* MgSbF5 (space group C2/c): HSE06 calculated band gap 5.90 eV
* Fe6SiB2(121) slab (space group Immm): r2SCAN surface formation energy 2.34 J/m²
* Be4Te3S (space group P-4m2): r2SCAN+rVV10 volume per atom 20.2 A^3/atom
* zinc antimonite (ZnSb2O4) (space group P42/mbc): HSE06 heat of formation -1.35 eV per atom